DFT results

Q: What does r2SCAN+rVV10 give for La:HfO2 in the antipolar Pbca phase, 6.25 cation% La, with compensating V_O on 1.56% of O sites (clamped to the polar phase's (111) plane at 0% biaxial strain, in its own lowest orientation, one quasi-random Hf30La2O63 cell) (remark: not checked against measurements)?
A: The short lattice constant of the pseudocubic cell is 5.022 Å, the b_pc (a_pc ≤ b_pc ≤ c_pc) is 5.087 Å and the maximum pseudocubic lattice parameter is 5.253 Å.

Q: What does DFT (r2SCAN) give for polar orthorhombic (Pca21) ZrO2 with Ga on 12.5% of the cation sites and compensating vacancies on 3.12% of the O sites (clamped to the polar phase's (001) plane at +2% biaxial strain, in its own lowest orientation, one quasi-random Zr28Ga4O62 cell) (remark: not checked against measurements; the best-oriented polar phase is strongly distorted)?
A: The short lattice constant of the pseudocubic cell is 5.003 Å, the b_pc (a_pc ≤ b_pc ≤ c_pc) is 5.155 Å and the maximum pseudocubic lattice parameter is 5.389 Å.

Q: What does hybrid DFT (HSE06) give for Ho-doped monoclinic Hf0.5Zr0.5O2 (P21/c) with Ho on 18.8% of cation sites and charge-compensating vacancies on 4.69% of O sites (stress-free, one quasi-random Hf13Zr13Ho6O61 cell) (remark: not checked against measurements)?
A: The short lattice constant of the pseudocubic cell is 5.207 Å, the b_pc (a_pc ≤ b_pc ≤ c_pc) is 5.218 Å and the maximum pseudocubic lattice parameter is 5.349 Å.

Q: What does DFT (r2SCAN) give for magnesium and tungsten co-doped HfO2, monoclinic P21/c polymorph, 3.12% and 3.12% of cation sites respectively (stress-free, one quasi-random Hf30MgWO64 cell) (remark: not checked against measurements)?
A: The short lattice constant of the pseudocubic cell is 5.106 Å, the b_pc (a_pc ≤ b_pc ≤ c_pc) is 5.169 Å and the maximum pseudocubic lattice parameter is 5.290 Å.

Q: What does r2SCAN+rVV10 give for non-polar orthorhombic (Pbcn) HfO2 with N on 1.56% of the anion sites and F on 1.56% of the anion sites (stress-free, Hf32O62NF cell) (remark: not checked against measurements)?
A: The short lattice constant of the pseudocubic cell is 4.906 Å, the b_pc (a_pc ≤ b_pc ≤ c_pc) is 5.208 Å and the maximum pseudocubic lattice parameter is 5.713 Å.

Task: estimate the r2SCAN+rVV10 result for La,V co-doped antipolar orthorhombic Pbca ZrO2 with 9.38% La and 9.38% V on the cation sites (stress-free, one quasi-random Zr26La3V3O64 cell) (remark: not checked against measurements).
Answer: short lattice constant of the pseudocubic cell 5.065 Å, b_pc (a_pc ≤ b_pc ≤ c_pc) 5.120 Å and maximum pseudocubic lattice parameter 5.288 Å

Task: estimate the DFT (LDA) result for cation-codoped polar orthorhombic Hf0.5Zr0.5O2 containing Y (6.25% of cation sites) and Ta (6.25% of cation sites) (clamped to the polar phase's (001) plane at 0% biaxial strain, in its own lowest orientation, one quasi-random Hf14Zr14Y2Ta2O64 cell) (remark: not checked against measurements).
Answer: short lattice constant of the pseudocubic cell 5.007 Å, b_pc (a_pc ≤ b_pc ≤ c_pc) 5.024 Å and maximum pseudocubic lattice parameter 5.202 Å

Q: What does DFT (PBEsol) give for antipolar orthorhombic (Pbca) HfO2 with Y on 6.25% of the cation sites and compensating vacancies on 1.56% of the O sites, with the dopants filling adjacent cation planes in turn, normal to the polar phase's c axis (stress-free, Hf30Y2O63 cell)?
A: The short lattice constant of the pseudocubic cell is 5.009 Å, the b_pc (a_pc ≤ b_pc ≤ c_pc) is 5.073 Å and the maximum pseudocubic lattice parameter is 5.227 Å.